## La2YAuTe5 in Cmc21, Mössbauer signal from 197Au nuclei
r2SCAN+rVV10 results
quadrupole splitting (Au): 1.48 mm/s
field gradient Vzz (Au): 13.6 ×10²¹ V/m²
field gradient's asymmetry (Au): 0.41

## MgTiIr2 in P4/mmm
r2SCAN results
field gradient's asymmetry (Ir): 0.00
quadrupole coupling size (Ir): 128 MHz
highest NQR line (Ir): 63.8 MHz

## MoCo5Ga4 in P4/mmm
r2SCAN + SOC results
magnetic anisotropy constant: 0.29 MJ/m³
magnetic anisotropy energy: 0.048 meV per magnetic atom

## Co3Ru in P-6m2
r2SCAN results
rms displacement along one axis at 298 K (Co): 0.071 Å
rms displacement along one axis at 298 K (Ru): 0.057 Å

## Rh6IrPd in C2/m, 193Ir Mössbauer spectrum
r2SCAN results
quadrupole splitting (Ir): -0.26 mm/s
field gradient Vzz (Ir): -1.67 ×10²¹ V/m²
field gradient's asymmetry (Ir): 0.29

## monolayer BiOBr stacked on monolayer Bi2Te3
HSE06 with a spin-orbit shift results
computed lower sheet's gap: 0.439 eV
computed upper sheet's gap: 3.008 eV

## Cs2ScV3F12 in R-3m
r2SCAN results
spin wave stiffness: 19 meV Å²

## TiCr2B4 in Immm
r2SCAN + SOC results
orbital moments (spins along [1 0.78 0], Cr): -0.012 μB

## NbIrZn2 in Pmmn
r2SCAN results
quadrupole coupling size (Ir): 364 MHz
highest NQR line (Ir): 185 MHz

## Y5PtAg2 in Pbam
r2SCAN results
field gradient Vzz (Pt): 39.2 ×10²¹ V/m²
field gradient's asymmetry (Pt): 0.16

## LaSbTe in Pnma
r2SCAN+rVV10 results
field gradient's asymmetry (Te): 0.21

## Na3Np3HfS8 in R-3m
r2SCAN results
computed band gap with spin-orbit coupling: 0.15 eV

## Zr3O3N2 in Cmcm, niobium on the zirconium site, Wyckoff site 8f, x = 0, y = 0.14, z = 0.56
r2SCAN with HSE06 band edges results
remark: further charges may be stable
emission width at 300 K (hole capture at charge 0): 0.56 eV

## NaLaHgF6 in P3
r2SCAN results
field gradient Vzz (Hg): 1.66 ×10²¹ V/m²
field gradient's asymmetry (Hg): 0.00
quadrupole coupling size (Hg): 15.5 MHz
highest NQR line (Hg): 7.77 MHz

## CaFeF6 in P-1
r2SCAN + SOC results
orbital moments (spins along [0.32 1 −0.67], Fe): -0.006 μB
orbital moments (spins along [1 −0.63 −0.60], Fe): 0.002 μB

## SnGeTe2 in Pnma, hole carriers
r2SCAN + SOC results
remark: The undoped crystal's own electrons and holes change the coefficient by 10 μV/K or more up to 10¹⁸ per cm³ at 300 K, up to 10¹⁹ at 600 K and up to 10²⁰ at 900 K, and the second set's often at heavier doping and lower temperature too. Those values, of which some even have their sign reversed, hang on the gap, and on giving electrons and holes the same relaxation time. r2SCAN usually makes a gap too narrow. HSE06 gives these bands a gap of 0.47 eV
Seebeck coefficient at 900 K (doping 1e+18 per cm³): -100 μV/K
Seebeck coefficient at 900 K (doping 1e+19 per cm³): -59 μV/K
Seebeck coefficient at 900 K (doping 1e+20 per cm³): 174 μV/K
Seebeck coefficient at 900 K (doping 1e+21 per cm³): 89 μV/K

## CsTlNpF6 in P312
r2SCAN results
computed least direct gap: 2.00 eV

## Mn3Al9Si in P63/mmc, neutral silicon vacancy, under silicon-rich conditions
r2SCAN results
remark: ends as Al on Si's site, 4.3 Å from a vacancy of Al
formation energy: 1.77 eV

## Sr4CaAu2O8 in I4/mmm, 197Au Mössbauer spectrum
r2SCAN results
quadrupole splitting (Au): 1.96 mm/s
field gradient Vzz (Au): 18.5 ×10²¹ V/m²
field gradient's asymmetry (Au): 0.00

## LiI in Fm-3m
optB86b-vdW results
TO phonon at Γ: 151 cm⁻¹
measured: zone-centre TO phonon = 141.6 cm⁻¹ (300 K)

## monolayer BiI3 stacked on monolayer In2Se3-tet
r2SCAN+rVV10 with HSE06 band edges results
electron barrier from the lower sheet into the upper: -0.768 eV

## BaBiSbO6 in P-31c, Nd on Bi's site
HSE06 results
remark: 4f levels left out
transition level above valence band (-1/-2): 1.90 eV

## glassy Al28.57Mg14.29O57.14, silver at an interstitial site, average over sites
HSE06 results
remark: this method failed its lab check; a learned potential made the glass; the carrier often lies away from the defect
transition level above valence band (+3/+2): 0.50 eV
transition level below conduction band (+3/+2): 4.67 eV
transition level above valence band (+3/+1): 0.40 eV
transition level below conduction band (+3/+1): 4.78 eV

## HfFeSi in P-62m
r2SCAN + SOC results
magnetic anisotropy constant: -1.01 MJ/m³
magnetic anisotropy energy: -0.28 meV per magnetic atom